DFT results

- As-doped 2H-MoTe₂ (P63/mmc, 6.25% of Te sites substituted, 1.6×10²¹ cm⁻³), bulk layered material, ordered neutral dopants, lattice constants fixed at pristine r2SCAN+rVV10 values, SOC neglected: HSE06 on r²SCAN+rVV10 geometries (remark: not checked against measurements; its carriers are neither clearly free nor bound) ΔEC on doping (host-core aligned) 0.083 eV, CBM spectral weight 93 %, As contribution to the conduction band minimum 0.6 %
- free-standing (001) slab of antipolar orthorhombic (Pbca) Hf₀.₅Zr₀.₅O₂ with 6 cation layers, indexed on a 10.0 × 5.2 × 5.1 Å cell, Hf and Zr in alternate planes, bare, doped with 1 Si for Hf per 53 Å² cell, dopants in the second cation layer: r²SCAN on r²SCAN+rVV10 geometries (remark: not checked against measurements) energy of solution of silicon from α-cristobalite, releasing monoclinic HfO₂ 0.765 eV per Si, change in vacuum-level offset upon doping (face nearer the dopants minus far face) 0.99 eV
- V₂N (divanadium nitride) (P3̄1m), vacancy-assisted Be migration, substituting for V, as a complex with a vacant V site: PBEsol on r²SCAN geometries (remark: not checked against measurements; a structure wasn't relaxed in its final electronic state; activation energies built on it missed their lab check) energy barrier for migration parallel to [001] 2.58 eV, upper limit on the migration energy for diffusion in all three dimensions 2.70 eV, maximum saddle-point energy of the dopant-moving jumps, with the lowest dopant–vacancy pair as zero 1.15 eV
- amorphous oxide with a metal composition of In:Ga:Zn = 5:1:6, O atom (bonded to 1 In and 3 Zn; 3.03 Å from the defect) at an O vacancy holding two H (charge +2; as one H on metal and a hydroxyl; the missing O was bonded to 4 Zn; nearest metals Zn at 1.9 Å, Zn at 1.9 Å, Zn at 2.0 Å, Zn at 2.0 Å and Ga at 3.6 Å): r2SCAN (remark: not checked against measurements; a learned potential made the glass; without the cell's charged background, about 0.2 eV higher per unit of positive charge; with the core hole its sign may differ) initial-state oxygen 1s core-electron binding energy minus its mean value in the film without defects 0.35 eV, initial-state oxygen 1s core-electron binding energy minus that of the same atom without the defect 0.14 eV
- amorphous In-Ga mixed oxide with a molar In-to-Ga ratio of 3:1, O atom (bonded to 4 In at 2.12 to 2.29 Å), quenched structure 7, no defects: r2SCAN (remark: such values missed their lab check; a learned potential made the glass) ¹⁷O quadrupole coupling C_Q (eQV_zz/h) -1.76 MHz, EFG asymmetry parameter η 0.55
- CH₃ on NiAl(110) with mixed Al/Ni termination and a Me-amd precoverage of 3.0 per nm², 1.64 nm² cell, Me-amd: N,N'-dimethylacetamidinate: RPBE//rev-vdW-DF2 (remark: the same calculation in rev-vdW-DF2 missed its lab check on clean surfaces) surface binding energy of the adsorbate, Eb (negative if bound) -0.59 eV
- zinc-blende ZnSe (F-43m), Al on Zn's site next to Li on Zn's site, charge 0, Cs symmetry, local vibrational mode: the 5th highest of 6: r2SCAN wave number within the harmonic approximation 346 cm^-1, harmonic mode frequency ω (defect Li as ⁶Li instead of ⁷Li) 347 cm^-1
- diamond cubic silicon (Fd3̄m), C in an interstitial position complexed with a substitutional Au dopant, spin-polarized, total moment 1 μB at charge state 0 and 0 μB at charge state -1: r2SCAN (remark: the spin is unsure; the same atoms are lower as another defect; may be a broken-symmetry spin state; such barriers missed their lab check, and real ones can be far lower) Marcus barrier for electron capture in charge state 0 0.39 eV